First-principles data

When tetragonal Cu2ZnCl4 (space group I-42m) is calculated with optB88-vdW, the electron effective mass m* is 0.31 mₑ.
We ran r2SCAN+D3(BJ) on Sc2Ga2InN5 (space group Immm) and found that its electron effective mass m* is 0.55 mₑ.
When orthorhombic ScSn2TaO6 (space group Amm2) is calculated with TASK (remark: doubtful), the electron effective mass m* is 1.29 mₑ.
When monoclinic BiSb3Se2Te4 (space group Pm) is calculated with r2SCAN+D3(BJ) (remark: doubtful: the gap is so narrow that the bands may be inverted), the electron effective mass m* is 0.10 mₑ.
When Sn4S5O (space group Cm) is calculated with rVV10, the electron effective mass m* is 0.86 mₑ.
We ran r2SCAN-L on CaMgGe (space group P4/nmm) (remark: doubtful: the gap is so narrow that the bands may be inverted) and found that its electron effective mass m* is 0.51 mₑ.
We ran HSE06 hybrid DFT on Ga4P2AsSb (space group P3m1) and found that its electron effective mass m* is 0.13 mₑ.
When trigonal MgHgZn2Te4 (space group P3m1) is calculated with DFT-LDA, the electron effective mass m* is 0.04 mₑ.
When rhombohedral GaAl3Sb3As (space group R3m) is calculated with r2SCAN meta-GGA, the electron effective mass m* is 0.10 mₑ.
We ran DFT-LDA on monoclinic Cu2InGaO4 (space group C2/m) and found that its electron effective mass m* is 0.45 mₑ.
When CaLaPTe (space group R3m) is calculated with DFT-LDA, the electron effective mass m* is 0.35 mₑ.
We ran DFT (PBEsol) on PbSc2GeO6 (space group R3) and found that its electron effective mass m* is 0.75 mₑ.